{"formula": "1,3-cyclohexadiene on Ru(101̄1)", "case": "1.59 nm² cell, chd: 1,3-cyclohexadiene", "xc": "r2SCAN+rVV10//rev-vdW-DF2", "remark": "not checked against measurements", "ΔE_ads per adsorbate (mean, 1.3 nm^-2, negative = exothermic) [eV]": -3.15, "ΔE_ads per adsorbate (mean, 1.9 nm^-2, negative = exothermic) [eV]": -3.07, "ΔE_ads per adsorbate (mean, 3.8 nm^-2, negative = exothermic) [eV]": -2.10}
{"formula": "underdense amorphous InGaZnO₄ of density 4.75 g/cm³", "case": "In atom (bonded to 5 O; 2.95 Å from the defect) at interstitial H (charge +1; as a hydroxyl; nearest metals Ga at 2.5 Å, Ga at 2.5 Å, Zn at 2.6 Å, In at 2.9 Å and In at 3.2 Å)", "xc": "r²SCAN", "remark": "such values missed their lab check, which had only other elements; a learned potential made the glass; the structure isn't a minimum in HSE06", "C_Q(¹¹⁵In) [MHz]": -223, "η (EFG)": 0.25}
{"formula": "process OsO(g) + e⁻ → Os⁺(g) + O(g) + 2e⁻", "xc": "ωB97M-V//ωB97X-D3(BJ)", "remark": "not checked against measurements; a ground state's spin is unsure; spin-contaminated; lacks the spin-orbit correction", "0 K thermochemical limit for the reaction [eV]": 13.25}
{"formula": "adsorbate-free W(110)", "case": "O atom (bonded to 3 W of the surface) of reacted acetic acid (split into C2H4O (on W) and O (on W)), coverage 0.88 per nm²", "xc": "RPBE ΔSCF on r2SCAN+rVV10 geometries", "remark": "not checked against measurements; other products may be lower", "O 1s XPS chemical shift referenced to O bonded to C in the free AcOH molecule after addition of the adsorbate-free surface's work function [eV]": -2.86}